First-principles data

With r2SCAN meta-GGA, we obtain for MgCd<sub>2</sub>Se<sub>3</sub> (No. 44) an electron-phonon coupling λ with 0.1 holes per atom in r2SCAN of 0.29, a logarithmic mean energy of the phonons that couple with 0.1 holes per atom in r2SCAN of 6.4 meV, a superconducting temperature by anisotropic theory with 0.1 holes per atom in r2SCAN of 0.0 K and a superconducting temperature with 0.1 holes per atom in r2SCAN of 0.0 K. Calculations on PdTeI (No. 131) with r2SCAN+rVV10, with independent particles yield a film's extinction coefficient k at 248 nm of 0.79 and a film's refractive index n at 248 nm of 1.63. With r2SCAN meta-GGA, we obtain for Ca<sub>2</sub>TbRuO<sub>6</sub> (No. 14) a volume of 12.8 Å³/atom. Calculations on Sr3Al2O6 (I4/mmm) with HSE06, with a core hole and no reference yield a mean O 1s binding energy with a core hole in HSE06 of 527.40 eV. Calculations on ordered ZnSe<sub>0.8</sub>S<sub>0.2</sub> (No. 160) with ensemble Monte Carlo (on r2SCAN's valleys corrected by HSE06) yield a mean velocity of electrons over their first 50 nm at 100 kV/cm of 3.01 10⁷ cm/s and a drift velocity of electrons at 100 kV/cm of 1.00 10⁷ cm/s. Calculations on RbCuBr<sub>2</sub> (No. 15) with HSE06 hybrid DFT yield a calculated least direct gap of 3.57 eV. With r2SCAN+rVV10, we obtain for ordered CdTe<sub>0.5</sub>Se<sub>0.5</sub> (No. 160) a bulk modulus of 47 GPa. Calculations on Zn<sub>3</sub>Te<sub>2</sub>Se (No. 9) (temperature: 300) with DFT (PBEsol) yield a lattice thermal conductivity in its best direction at 300 K by the Boltzmann equation in PBEsol of 10.23 W/(m K), a mean lattice thermal conductivity with one isotope of each element at 300 K by the Boltzmann equation in PBEsol of 10.13 W/(m K), a share of the heat-carrying phonons' scattering that is by four-phonon collisions at 300 K by the Boltzmann equation in PBEsol of 15.6 %, a free path beyond which half of the heat is carried at 300 K by the Boltzmann equation in PBEsol of 147.1 nm, a lattice thermal conductivity along a at 300 K by the Boltzmann equation in PBEsol of 10.19 W/(m K) and a lattice thermal conductivity along b at 300 K by the Boltzmann equation in PBEsol of 9.22 W/(m K).